Calculated properties

1. F at the Σ5 (001) twist grain boundary in fcc Rh, substituting on the most compressed Rh site, one solute atom per 0.72 nm²: DFT-r2SCAN (remark: this method missed its lab check) segregation energy ΔE_seg from a bulk Rh substitutional site (negative if bound) -0.36 eV